formula, symmetry, system, functional, remark, result
uncovered W(100) substrate, -, "one impact of a neutral 15 eV He atom, incident along the normal, on a line that passes 0.77 Å from W at the top and 1.23 Å from W 1.5 Å below the top, slab at 0 K, depths below the host's highest atom, negative above it", r2SCAN molecular dynamics, "one trajectory, not a mean", projectile depth d(t = 16.9 fs) -0.69 Å; projectile depth d(t = 22.3 fs) -0.88 Å; projectile depth d(t = 28 fs) -1.82 Å; projectile depth d(t = 30.5 fs) -2.39 Å; projectile depth d(t = 35.5 fs) -3.52 Å
the 180° domain wall on (10-10) in wurtzite AlN, -, "the zigzag inversion boundary IDB*, at +3% biaxial strain across the polar axis", HSE06 on r2SCAN+rVV10 geometries, not checked against measurements, "domain wall energy per unit area 213.3 mJ/m²; energy barrier for domain-wall motion by one step, per unit area 380.9 mJ/m²"
Cu(111) (clean surface), -, "ordered monolayer of the phosphonic acid C12H11O3P (R-PO(OH)2 → RPO3H* + ½ H2, R = biphenyl-4-yl), 4.55 molecules per nm², 2 per cell", rev-vdW-DF2, this kind of calculation missed its lab check; such tilts were far too large, average angle between the molecular tails and the surface normal 2.5 degrees
HfZrO4, Pc, "C on O's site next to N on O's site, polar orthorhombic phase, Hf and Zr in alternate (001) planes, charge +1, at a 4-fold site of O, C1 symmetry", DFT-r2SCAN, -, d(C–N) at the defect 1.313 Å; net μ_spin 0 Bohr magnetons
charge-compensated Y/Sc co-doped polar orthorhombic HfO₂ (Pca2_1) with Y on 3.12% and Sc on 3.12% of cation sites and vacancies on 1.56% of O sites, -, "stress-free, one quasi-random Hf30YScO63 cell, lowest unconstrained path found for polarization reversal in 32 formula units", HSE06 on r2SCAN+rVV10 geometries, not checked against measurements, "transition-state energy for polarization switching, relative to the initial polar state 61.2 meV per formula unit"
hexagonal SnIrHf, P-62m, r2SCAN structure, HSE06 + Boltzmann transport with a constant mean free path, "the same calculation in r2SCAN missed its lab check; so anisotropic that a polycrystal's value can lie far from the mean; numerically unsure, as it hardly conducts in one direction", "initial slope dρ_H/dB of the ordinary Hall resistivity for B ∥ a at 295 K (negative if electron-like) 21.2 ×10⁻¹⁰ m³/C; RH (ordinary, B → 0, B ∥ c, T = 295 K, negative if electron-like) 93.0 ×10⁻¹⁰ m³/C; ordinary Hall effect (OHE) coefficient averaged over orientations at 295 K (weak field, negative for electrons) 45.1 ×10⁻¹⁰ m³/C"
InGaZnO₄ in a low-density amorphous state at 5.53 g/cm³, -, "Ga atom (bonded to 4 O at 1.82 to 1.94 Å), defect-free, quenched sample 2", LAK on r2SCAN geometries, such values missed their lab check; a learned potential made the glass, ⁷¹Ga C_Q 17.7 MHz
amorphous In-Zn oxide (In:Zn = 2:1), -, "In atom (bonded to 6 O; 3.51 Å from the defect) at interstitial H (charge +1; as a hydroxyl; nearest metals Zn at 2.7 Å, In at 2.7 Å, In at 2.9 Å, Zn at 3.0 Å and In at 3.2 Å)", DFT-r2SCAN, "not checked against measurements; a learned potential made the glass; without the cell's charged background, about 0.2 eV higher per unit of positive charge; with the core hole its sign may differ", "ΔEB(In 1s, initial state) with respect to the pristine-film In average -0.36 eV; initial-state contribution to the In 1s binding energy shift, referenced to the same atom with no defect present 0.09 eV"
Si(111) with one H on each top Si atom, -, "etch step (*Si)GeH(OH)2 → *SiH + Ge(OH)2(g) (Ge(OH)2 leaving), 1.15 nm² cell", ωB97M-V//r2SCAN+rVV10 with a CCSD(T) cluster correction, r2SCAN+rVV10 missed its lab check on barriers, energy barrier 1.89 eV; backward barrier from the adsorbed product state 1.42 eV
amorphous Si3N4 with 4.3 NH2 and 4.3 NH per nm², -, "reaction N-H* + GeCl4 → N-GeCl3* + HCl, 1.16 nm² cell, gas at 10 Pa", transition-state theory on r2SCAN+rVV10, this method missed its lab check on sticking probabilities; its edge-sharing tetrahedra may be unusually reactive; one patch of a glass that a learned potential made; the slab has a lower form, log10 of the fraction of impinging molecules that react at 250 °C -2.2
gas-phase dissociative ionization e⁻ + BMe(OEt) → B(OEt) + CH3⁺ + 2 e⁻, -, -, B2GP-PLYP-D3(BJ)//ωB97X-D3(BJ), not checked against measurements, thermochemical reaction threshold ΔE(0 K) 12.16 eV
reaction Ru(dmpd)* → Ru* + dmpd* on Ru(10-11), -, "dmpd: 2,4-dimethylpentadienyl", r2SCAN+rVV10//rev-vdW-DF2, "the same calculation in rev-vdW-DF2 missed its lab check; no saddle, as the path falls straight to the products", E_max(proposed path) − E(adsorbed reactant) 0.47 eV
"Zr-doped Pca21 HfO₂, 75% of cation sites, with (010)-layered dopants occupying adjacent cation planes in sequence", -, "stress-free, Zr24Hf8O64 cell", DFT-HSE06, -, a 5.262 Å; cell parameter b 5.052 Å; unit-cell dimension along the c axis 5.077 Å
reaction 6 MoOCl3(g) → Mo(s) + 4 MoOCl4(g) + MoO2Cl2(g), -, -, ωB97M(2) with measured sublimation enthalpies, the same calculation in ωB97M-V missed its lab check, reaction enthalpy at 298 K 0.04 eV
"amorphous WO₃ slab with a surface OH density of 4.1 per nm², modeling the native oxide on tungsten", -, "reaction [C4H9O3P]H* + MoCl5 → [C4H9O3P]MoCl4* + HCl at a full inhibitor layer of butylphosphonic acid (bound by BuPO3H2 + OH* → PC4H10O3* + H2O; 1.4 per nm²), 1.46 nm² cell", optB88-vdW//r2SCAN+rVV10, not checked against measurements; a chelated product may be lower; one patch of a glass that a learned potential made, reaction energy between isolated reactants and isolated products 0.27 eV
"(Ga, Ta) co-doped monoclinic ZrO₂ (P21/c) with 6.25% Ga and 6.25% Ta on the cation sites", -, "stress-free, one quasi-random Zr28Ga2Ta2O64 cell", DFT-r2SCAN, not checked against measurements, E − E_Pca2_1 -46.4 meV per formula unit
cubic C (carbon), Fd-3m, "in compression along [111], other stresses relaxed", DFT-r2SCAN, -, C–C distance for the most elongated neighbor pair under 0% compressive strain 1.541 Å; C–C distance for the most elongated neighbor pair under 0.8% compressive strain 1.540 Å; C–C distance for the most elongated neighbor pair under 2% compressive strain 1.538 Å; C–C distance for the most elongated neighbor pair under 4% compressive strain 1.535 Å; C–C distance for the most elongated neighbor pair under 6% compressive strain 1.532 Å; C–C distance for the most elongated neighbor pair under 8% compressive strain 1.528 Å
pristine amorphous HfO₂, -, "reaction Hf(NMe2)4 → Hf(NMe2)3* + NMe2* (Hf(NMe2)4 = tetrakis(dimethylamido)hafnium), 1.19 nm² cell, gas at 10 Pa", transition-state theory on rev-vdW-DF2//r2SCAN+rVV10, this method missed its lab check on sticking probabilities; one patch of a glass that a learned potential made; other bonds change too; the adsorbed molecule has a nearly broken bond, "Arrhenius activation energy at 250 °C, relative to the adsorbed state 0.35 eV; log10 of the rate constant from the adsorbed state in s⁻¹ at 250 °C 10.0"
Cu at the Mo(110)/β-Si₃N₄(0001) coincidence interface, -, "one solute atom per 1.05 nm², matched at 15:2 surface cells, rotated by 19.5°, Si3N4 strained by 3.6% and 1.5%", RPBE, "the same calculation in r2SCAN missed its lab check; an idealized interface, with no sites tried inside the Si3N4; the fracture surfaces are metastable", "Δ(2γ_int) per solute atom in the Rice-Wang model, solute on the Mo fracture surface (negative = embrittling) 0.26 eV"
gas-phase reaction ReO3(NH2) → ReO3 + NH2, -, -, a collision-limit estimate on ωB97M(2)//PBE0-D3(BJ), not checked against measurements, log10 of an upper bound on the high-pressure rate constant in s⁻¹ at 200 °C -24.8; log10 of an upper bound on the high-pressure rate constant in s⁻¹ at 300 °C -17.4; log10 of an upper bound on the high-pressure rate constant in s⁻¹ at 400 °C -12.2
"H-precovered Si₀.₂₅Ge₀.₇₅(001)-(2×1), reaction site excepted", -, "reaction Ge2H6(g) → GeH3* + GeH3* (dissociative adsorption) at the two atoms of one dimer (bare Si and bare Si), 2.51 nm² cell", r2SCAN+rVV10, not checked against measurements; one random arrangement of the alloy, "adsorption energy before reaction, E(adsorbed) − E(separated) -0.53 eV; reaction energy at the most stable site found, from separated reactants to product -2.62 eV"
the aqueous cleavage of the Si-O bond of Si(OH)2F-OSiH3 (a cluster model of SiO2) by HF with HCl, -, "3 further explicit waters, etchant at 1 mol/L, its parts already together, associative path", PBE0-D3(BJ)/SMD//B3LYP-D4, "this method missed its lab check; in ωB97M-V/SMD it lies below a neighboring minimum, so is no barrier from that side", "TS3 free energy vs. free reactants (Si-O bond rupture, 25 °C) 36.7 kJ mol⁻¹"
gas-phase reaction MoOCl4 + SiF(OH)(OSiH3)2 → MoO(OSiF(OSiH3)2)Cl3 + HCl, -, second reactant: a molecular model of a silanol beside a fluoride; surface modeled: silica, PW6B95-D3(BJ)//ωB97X-D3(BJ), not checked against measurements, activation enthalpy at 298 K relative to the separated reactants on the singlet surface 4.1 kJ mol⁻¹
"methyl-terminated amorphous SiO₂ with residual OH (2.8 Si-CH₃ and 1.4 OH per nm²), a model of SiOCH", -, "reaction O-H* + Ru(EtCp)2 → O-Ru(EtCp)* + EtCpH (Ru(EtCp)2 = bis(ethylcyclopentadienyl)ruthenium) at a full inhibitor layer of benzoic acid (bound by PhCOOH + OH* → C7H5O2* + H2O; 0.7 per nm²), 1.45 nm² cell", r2SCAN+rVV10, not checked against measurements; an unconfirmed saddle; one patch of a glass that a learned potential made; the slab may have a lower form, "transition-state level, with the zero of energy at the separated reactants 1.69 eV; activation energy from the adsorbed state 2.49 eV; ΔE‡ shift of the TS level by the inhibitor (inhibited − uninhibited, best site on each) 0.51 eV"
gas-phase silylation TS for SiF₄ + SiH₄ → SiH₃SiF₃ + HF, -, singlet path, ωB97X-D3(BJ), -, unsigned imaginary frequency νi 1095 cm⁻¹; additional inter-reactant Si–H bond distance 1.75 Å; MBO of the extra Si–H bond between the two reactants 0.22; Hirshfeld group charge Q of the atoms originating from the first reactant -0.20 e
CH₃CH₂C* → CH₃CHC* + H* on Ru/Si-terminated RuSi(110) with the CsCl structure, -, -, optB88-vdW//rev-vdW-DF2, not checked against measurements, energy of reaction with all species adsorbed separately 0.04 eV
the reaction SiCl2CH2CHCH2* → SiClCH2CHCH2* + Cl* on Ni-terminated δ-Ni2Si(100) (axes b < a < c), -, -, r2SCAN+rVV10//rev-vdW-DF2, the same calculation in rev-vdW-DF2 missed its lab check, forward activation barrier from the adsorbed reactant 0.35 eV
wurtzite InN, P63mc, Ti on In's site, DFT-HSE06, a further charge may be stable; this method missed its lab check, "maximum stable charge state, q_max 1 e; minimum stable charge state 0.00 e"
am-Ga₂O₃, -, "O atom (bonded to 3 Ga; 2.63 Å from the defect) at interstitial H (charge -1; as H on metal; nearest metals Ga at 1.6 Å, Ga at 2.1 Å, Ga at 2.8 Å, Ga at 2.8 Å and Ga at 3.5 Å)", HSE06 on r2SCAN geometries, such values missed their lab check; a learned potential made the glass; usually not the lowest form at this charge, ¹⁷O NMR quadrupolar coupling parameter C_Q 6.72 MHz
monolayer SnTe in the SnS structure, -, "at +4% biaxial strain, in a form with the polar displacement turned along the zigzag axis, on the polar form's lattice", DFT-r2SCAN, not checked against measurements, total-energy difference E − E(polar) 70.70 meV per 4-atom cell
surface reaction SiBr₃CH₃(ads) → SiBr₂CH₃(ads) + Br(ads) on C49-TiSi₂(021) with Si termination (lattice parameters a < c < b), -, -, RPBE//rev-vdW-DF2, "the reactant is unbound in this method, so this means little", forward activation barrier from the adsorbed reactant 0.85 eV
first transition state in the aqueous cleavage of the Si-C bond of SiF3-CH3 (a cluster model of a low-k organosilicate) by HF2⁻, -, "4 further explicit waters, etchant at 1 mol/L, associative path; at this point: Si-F forms", B3LYP-D4/C-PCM, -, d(Si–C) for the bond to the leaving group 1.834 Å; imag. freq. (abs. value) 130 cm⁻¹; forming Si–F bond distance 2.280 Å; angle between the incoming and leaving groups at the reaction center 82 degrees